{"formula": "monoclinic HfAgCsS3", "sg": "P2_1/m", "xc": "r2SCAN+rVV10", "average QTAIM charge of Cs [e]": 0.82, "average QTAIM charge of Ag [e]": 0.28, "average QTAIM charge of Hf [e]": 2.24, "average QTAIM charge of S [e]": -1.11}
{"formula": "triclinic C11H5N3O4", "sg": "P-1", "xc": "r2SCAN+rVV10", "average QTAIM charge of C [e]": 0.42, "average QTAIM charge of H [e]": 0.14, "average QTAIM charge of O [e]": -0.80, "average QTAIM charge of N [e]": -0.71}
{"formula": "hexagonal Zn3Mg4", "sg": "P6_3/m", "xc": "r²SCAN", "average QTAIM charge of Mg [e]": 1.38, "average QTAIM charge of Zn [e]": -1.84}
{"formula": "tetragonal AlFe2Si", "sg": "P4/mmm", "xc": "r²SCAN", "average QTAIM charge of Fe [e]": -1.13, "average QTAIM charge of Al [e]": 2.21, "average QTAIM charge of Si [e]": 0.05}
{"formula": "cubic NiSc2", "sg": "Fd-3m", "xc": "r²SCAN", "average QTAIM charge of Sc [e]": 1.21, "average QTAIM charge of Ni [e]": -2.04}
{"formula": "tetragonal Rb2SeCl4", "sg": "I4/mmm", "xc": "r2SCAN+rVV10", "average QTAIM charge of Rb [e]": 0.87, "average QTAIM charge of Se [e]": 0.59, "average QTAIM charge of Cl [e]": -0.58}
{"formula": "orthorhombic Al2Ni2La3", "sg": "Pbcm", "xc": "r²SCAN", "average QTAIM charge of La [e]": 1.08, "average QTAIM charge of Ni [e]": -1.53, "average QTAIM charge of Al [e]": -0.10}
{"formula": "trigonal Bi2Se2IBr", "sg": "P3m1", "xc": "r2SCAN+rVV10", "average QTAIM charge of Bi [e]": 1.17, "average QTAIM charge of Se [e]": -0.67, "average QTAIM charge of I [e]": -0.44, "average QTAIM charge of Br [e]": -0.56}
{"formula": "trigonal NaTlB2F8", "sg": "P-3", "xc": "r²SCAN", "average QTAIM charge of Na [e]": 0.92, "average QTAIM charge of Tl [e]": 0.94, "average QTAIM charge of B [e]": 2.52, "average QTAIM charge of F [e]": -0.86}
{"formula": "SrAu7In2Si2", "sg": "C2/m", "xc": "r²SCAN", "average QTAIM charge of Sr [e]": 1.50, "average QTAIM charge of Au [e]": -0.71, "average QTAIM charge of In [e]": 0.74, "average QTAIM charge of Si [e]": 0.99}
{"formula": "tetragonal BiMg4CsSb2", "sg": "P4/mmm", "xc": "r2SCAN+rVV10", "average QTAIM charge of Cs [e]": 0.77, "average QTAIM charge of Mg [e]": 1.53, "average QTAIM charge of Bi [e]": -2.47, "average QTAIM charge of Sb [e]": -2.21}
{"formula": "cubic Zn22Hf", "sg": "Fd-3m", "xc": "r²SCAN", "average QTAIM charge of Hf [e]": 1.39, "average QTAIM charge of Zn [e]": -0.06}
{"formula": "orthorhombic TiCaS3", "sg": "Pnma", "xc": "r²SCAN", "average QTAIM charge of Ca [e]": 1.53, "average QTAIM charge of Ti [e]": 1.88, "average QTAIM charge of S [e]": -1.14}
{"formula": "monoclinic RbPO3", "sg": "P2_1/c", "xc": "r²SCAN", "average QTAIM charge of Rb [e]": 0.90, "average QTAIM charge of P [e]": 3.84, "average QTAIM charge of O [e]": -1.58}
{"formula": "trigonal Rb3AcAs2O8", "sg": "P-3m1", "xc": "r²SCAN", "average QTAIM charge of Rb [e]": 0.88, "average QTAIM charge of Ac [e]": 2.37, "average QTAIM charge of As [e]": 2.79, "average QTAIM charge of O [e]": -1.32}
{"formula": "β-HfNCl", "xc": "r2SCAN+rVV10", "average QTAIM charge of Hf [e]": 2.44, "average QTAIM charge of N [e]": -1.73, "average QTAIM charge of Cl [e]": -0.71}
{"formula": "trigonal Ga2ZnRh3", "sg": "P-3m1", "xc": "r²SCAN", "average QTAIM charge of Rh [e]": -0.61, "average QTAIM charge of Zn [e]": 0.53, "average QTAIM charge of Ga [e]": 0.66}
{"formula": "GdMnGe", "sg": "Pnma", "xc": "r²SCAN", "average QTAIM charge of Gd [e]": 1.36, "average QTAIM charge of Mn [e]": 0.27, "average QTAIM charge of Ge [e]": -1.63}
{"formula": "rhombohedral Zn17Ba2", "sg": "R-3m", "xc": "r²SCAN", "average QTAIM charge of Ba [e]": 1.11, "average QTAIM charge of Zn [e]": -0.13}
{"formula": "hexagonal Mg6Sr2Si3", "sg": "P-62m", "xc": "r²SCAN", "average QTAIM charge of Sr [e]": 1.36, "average QTAIM charge of Mg [e]": 1.28, "average QTAIM charge of Si [e]": -3.00}
{"formula": "orthorhombic Mo6W3Nb2Ta", "sg": "Immm", "xc": "r²SCAN", "average QTAIM charge of Ta [e]": 0.71, "average QTAIM charge of Nb [e]": 0.75, "average QTAIM charge of W [e]": -0.29, "average QTAIM charge of Mo [e]": -0.22}
{"formula": "hexagonal Mn12Sm2P7", "sg": "P-6", "xc": "r²SCAN", "average QTAIM charge of Sm [e]": 1.50, "average QTAIM charge of Mn [e]": 0.60, "average QTAIM charge of P [e]": -1.45}
{"formula": "cubic Al2CrTa3C", "sg": "Fd-3m", "xc": "r²SCAN", "average QTAIM charge of Ta [e]": 0.84, "average QTAIM charge of Cr [e]": -1.17, "average QTAIM charge of Al [e]": 0.35, "average QTAIM charge of C [e]": -2.06}
{"formula": "monoclinic Au3Rb6BrCl2", "sg": "C2/m", "xc": "r2SCAN+rVV10", "average QTAIM charge of Rb [e]": 0.82, "average QTAIM charge of Au [e]": -0.79, "average QTAIM charge of Br [e]": -0.83, "average QTAIM charge of Cl [e]": -0.86}